Simulation summary

[CCSD(T)//ωB97X-D3(BJ)] gaseous EtC≡CEt, name: 3-hexyne: IE_v = 9.57 eV, adiabatic ionization energy = 9.27 eV
[scalar-relativistic PBE0] an isolated pair of neutral Cr and In atoms, lowest electronic state found, relative to the separate atoms (remark: not checked against measurements): interaction potential at an internuclear distance of 1.2 Å = 68.77 eV, interaction potential at an internuclear distance of 1.3 Å = 45.93 eV, interaction potential at an internuclear distance of 1.4 Å = 30.70 eV, interaction potential at an internuclear distance of 1.5 Å = 20.59 eV, interaction potential at an internuclear distance of 1.6 Å = 13.82 eV, interaction potential at an internuclear distance of 1.8 Å = 5.949 eV
[r2SCAN+rVV10//rev-vdW-DF2] splitting of surface-bound BHOCH(CH₂N(CH₃)₂)(CH₃) into surface-bound BOCH(CH₂N(CH₃)₂)(CH₃) and one hydrogen adatom on the (111) face of nickel (remark: not checked against measurements): ΔE_rxn (species adsorbed separately) = -0.34 eV
[r2SCAN ΔSCF] baddeleyite-type HfO₂, point defect Bᵢ, charge -1, atom: Hf with 7 O at 2.12 to 2.27 Å and 1 B at 2.31 Å, 2.3 Å from the defect (remark: such values missed their lab check, which had only other elements; the frozen core may make Hf's shifts 10 to 20% too large; less sure, as charge may have moved towards the hole): E_B(Hf 4f) − E_B(Hf 4f, perfect crystal) = -1.17 eV, final-state contribution to the Hf 4f core-level shift relative to the perfect crystal = -0.47 eV